DFT results

Q: What does transition-state theory on r2SCAN+rVV10 (no better than guessing on published processes) give for the initial uptake of bis(ethylcyclopentadienyl)ruthenium after the inhibitor butanal (100 Pa; a layer with a one-molecule gap in each cell wherever it stays) on bare Co(0001) versus methylated amorphous SiO2 (a model of SiOCH), with 2.8 Si-CH3 and 1.4 OH per nm² (partial pressure of the precursor: 10 Pa) (remark: this method missed its lab check on sticking probabilities; first steps on ideal surfaces, not a film's selectivity; one patch of a glass that a learned potential made; the slab may have a lower form; this approach missed its lab check on selectivity; uptake on Co(0001) is rough; uptake on SiOCH may be too high)?
A: The log10 of the uptake rate ratio of Co(0001) to SiOCH at 250 °C is 4.8 and the log10 of the uptake rate ratio of Co(0001) to SiOCH at 350 °C is 3.2.